First-principles data

C7H8N4S [P21], -2% biaxial strain in the (001) plane by HSE06+D3 -> cell length a 4.324 Å, length of lattice vector b 5.207 Å, lattice constant c 17.62 Å, mass density 1.512 g/cm3, average nearest-neighbour interatomic distance 1.188 Å, minimum first-shell coordination distance d_min of H 1.024 Å